Calculated properties

1. oxygen vacancy (V_O) close to the interface between amorphous Al2O3 and amorphous InGa3Zn2O8, 4.2 Å deep in the a-Al2O3 layer measured from interface 1, bonded to 4 Al: HISS (remark: one site in one model; one charge is only metastable; the same calculation in HSE06 missed its lab check) Et − Ev (+1/0), a-InGa3Zn2O8 3.96 eV
2. oxygen vacancy with incorporated nitrogen near the interface between amorphous HfO2 and the amorphous InGa3Zn2O8 beneath it, 2.0 Å into the a-HfO2 from interface 1: HISS (remark: one site in one model; a metastable level in HSE06; the same calculation in HSE06 missed its lab check) Et − Ev (0/-1), a-InGa3Zn2O8 2.72 eV